r²SCAN predicts that rhombohedral Rb3H6TeO6Cl3 (space group R-3c) has a bulk elastic modulus of 19 GPa.
r2SCAN+rVV10 predicts that monoclinic C7H4N2O2Se (space group P21) has a bulk elastic modulus of 14 GPa.
r²SCAN gives Th2Ag (space group I4/mcm) a bulk elastic modulus of 74 GPa.
r²SCAN predicts that cubic BaSrMgWO6 (space group F-43m) has a bulk elastic modulus of 140 GPa.
r²SCAN gives tetragonal Mg4Ag5Zn (space group P4/mmm) a bulk elastic modulus of 76 GPa.
r²SCAN predicts that SmAu2Al2 (space group P4/nmm) has a bulk elastic modulus of 111 GPa.
r²SCAN gives monoclinic La6N5F (space group C2/m) a bulk elastic modulus of 117 GPa.
r2SCAN+U gives monoclinic SrMn3O(PO4)3 (space group P21/m) a bulk elastic modulus of 86 GPa.
r²SCAN gives tetragonal In2GaF5 (space group P4/mmm) a bulk elastic modulus of 29 GPa.
r2SCAN+U gives rhombohedral MgMoF6 (space group R-3) a bulk elastic modulus of 22 GPa.
r²SCAN gives orthorhombic FeAl (space group Imma) a bulk elastic modulus of 138 GPa. As measured, FeAl (Pm-3m) has a bulk modulus of 138 GPa (298 K, isothermal).
r²SCAN gives cubic Cd3ZnS4 (space group P-43m) a bulk elastic modulus of 64 GPa.
r2SCAN+rVV10 gives orthorhombic YTeO3(NO3) (space group Cmce) a bulk elastic modulus of 40 GPa.
r²SCAN predicts that rhombohedral Rb2Zr3OF12 (space group R-3m) has a bulk elastic modulus of 63 GPa.
r²SCAN predicts that GdPd2Ga (space group Pnma) has a bulk elastic modulus of 115 GPa.
r²SCAN predicts that monoclinic Sc6As3TeS2 (space group C2/m) has a bulk elastic modulus of 88 GPa.
r²SCAN gives triclinic Sr6Ta2O11 (space group P1) a bulk elastic modulus of 100 GPa.
r2SCAN+rVV10 predicts that trigonal Cs3RbNa2As2 (space group P3m1) has a bulk elastic modulus of 15 GPa.
r2SCAN+rVV10 gives GaIrSe3 (space group P21/m) a bulk elastic modulus of 39 GPa.
r²SCAN gives Y4SiCBi (space group Cmcm) a bulk elastic modulus of 74 GPa.
r2SCAN+rVV10 predicts that C6H12ClCuNO5 (space group Cc) has a bulk elastic modulus of 26 GPa.
r²SCAN gives monoclinic Sc6BiP2S3 (space group C2/m) a bulk elastic modulus of 90 GPa.
r²SCAN predicts that orthorhombic Fe5Ga3Ge2 (space group Cmcm) has a bulk elastic modulus of 123 GPa.
r2SCAN+rVV10 predicts that triclinic C14H26Cu2N4O10 (space group P-1) has a bulk elastic modulus of 23 GPa.